Computed values

mBEEF run on Fe₃Sn (P6₃/mmc, no. 194), zinc on the tin site (Zn_Sn), 1 of 6 replaced finished: DOS near E_F (about ±0.4 eV) = 0.551 states/eV per atom, spin polarization near the Fermi level = -27.61 %, net magnetic moment of the simulation cell (spin only) = 44.59 Bohr magnetons, highest spin magnetic moment among all atomic sites = 2.560 Bohr magnetons
HSE06+D3(BJ) run on TiPt4Se5Te5 (P3m1), neutral Te vacancy (site 3 of 5), 45-atom cell finished: DOS near E_F (about ±0.4 eV) = 0.254 states/eV per atom, spin polarization near the Fermi level = 11.63 %, highest spin magnetic moment among all atomic sites = 0.085 Bohr magnetons
DFT-LDA run on orthorhombic Cu₂GeSe₃ finished: DOS near E_F (about ±0.4 eV) = 0.201 states/eV per atom
SCAN run on B2 RuAl (Pm3̄m, no. 221), arsenic on the ruthenium site (As_Ru), with 12.5% arsenic (remark: doubtful) finished: DOS near E_F (about ±0.4 eV) = 0.485 states/eV per atom
DFT (r2SCAN) run on Fe₂GaAl (Pm3̄m, no. 221), germanium on the gallium site (Ge_Ga) (site 1 of 2), 1 of 8 replaced (remark: doubtful: the run may have ended in a false, metastable or unconverged electronic or spin state) finished: DOS near E_F (about ±0.4 eV) = 1.026 states/eV per atom, spin polarization near the Fermi level = -70.97 %, net magnetic moment of the simulation cell (spin only) = 34.74 Bohr magnetons, highest spin magnetic moment among all atomic sites = 2.385 Bohr magnetons
DFT (PBEsol) run on Nb₂C (P3̄m1, no. 164) finished: DOS near E_F (about ±0.4 eV) = 0.540 states/eV per atom
DFT (r2SCAN) run on Sc₂NbZn (P4/mmm, no. 123), neutral antisite scandium on the niobium sublattice (Sc_Nb), 32 atoms/cell finished: DOS near E_F (about ±0.4 eV) = 0.863 states/eV per atom
rMS-RPBEl run on Pd₂Si (P31m, no. 157) finished: DOS near E_F (about ±0.4 eV) = 0.218 states/eV per atom
hybrid DFT (HSE06) run on Zr2V3Ir (R-3m), Mn substituting for V, 1 in 12 (remark: doubtful: the average over energy may be far from the value at the Fermi level itself, and can even change the other way) finished: DOS near E_F (about ±0.4 eV) = 0.490 states/eV per atom
SOGGA11 run on Hf₃Zr₂CN₄ (I4mm, no. 107), silicon on the carbon site (Si_C), 1 of 5 replaced finished: DOS near E_F (about ±0.4 eV) = 0.279 states/eV per atom
hybrid DFT (HSE06) run on Nb₅Cr (Cmmm, no. 65), zirconium on the niobium site (Zr_Nb) (site 2 of 3), with 10% zirconium finished: DOS near E_F (about ±0.4 eV) = 0.962 states/eV per atom
DFT (PBEsol) run on Hf₂Rh₆C (Fm3̄m, no. 225), neutral vacant carbon site (Va_C), 36 atoms/cell finished: DOS near E_F (about ±0.4 eV) = 0.609 states/eV per atom
DFT (r2SCAN) run on RuPt2 (I4/mmm), neutral H interstitial, 27-atom cell finished: DOS near E_F (about ±0.4 eV) = 1.258 states/eV per atom
DFT-LDA run on Y3NiSn5 (P31m) finished: DOS near E_F (about ±0.4 eV) = 0.618 states/eV per atom
hybrid DFT (HSE06) run on LaScZn₂ (P4/mmm, no. 123) finished: DOS near E_F (about ±0.4 eV) = 0.726 states/eV per atom
v2-sregTM run on CuAgBrCl₃ (P1, no. 1) (remark: doubtful: a missing or small moment may come from starting with too little spin, or none) finished: DOS near E_F (about ±0.4 eV) = 0.637 states/eV per atom
rVV10 run on AsP (P2₁/m, no. 11), magnesium on the arsenic site (Mg_As), 1 of 16 replaced finished: DOS near E_F (about ±0.4 eV) = 0.197 states/eV per atom
HSE06+D3(BJ) run on Hf₃TaS₂Se₆ (P2/m, no. 10), neutral antisite selenium on the sulfur sublattice (Se_S), 36 atoms/cell finished: DOS near E_F (about ±0.4 eV) = 0.244 states/eV per atom
r2SCAN+SOC run on Nb2W2Mo3C7 (P3m1) finished: DOS near E_F (about ±0.4 eV) = 0.346 states/eV per atom
hybrid DFT (HSE06) run on V₆IrNi (Pm3̄, no. 200), gold on the iridium site (Au_Ir), 1 of 4 replaced finished: DOS near E_F (about ±0.4 eV) = 0.748 states/eV per atom
DFT (r2SCAN) run on Ba₂Pd₄InSn₃ (P4̄m2, no. 115), neutral antisite indium on the palladium sublattice (In_Pd) (site 3 of 3), 30 atoms/cell finished: DOS near E_F (about ±0.4 eV) = 0.525 states/eV per atom
revTPSS run on SnSb11 (P3m1), neutral Sb interstitial, 48-atom cell finished: DOS near E_F (about ±0.4 eV) = 0.329 states/eV per atom
DFT (PBEsol) run on Y2V2O7 (Fd-3m), Ru substituting for V, 1 in 8 (remark: doubtful: the cell isn't fully relaxed) finished: DOS near E_F (about ±0.4 eV) = 0.458 states/eV per atom, spin polarization near the Fermi level = 94.15 %, net magnetic moment of the simulation cell (spin only) = 5 Bohr magnetons, highest spin magnetic moment among all atomic sites = 0.917 Bohr magnetons
TM run on Pt₇Cu₂ (P3̄1m, no. 162), gold on the copper site (Au_Cu), 1 of 6 replaced finished: DOS near E_F (about ±0.4 eV) = 1.105 states/eV per atom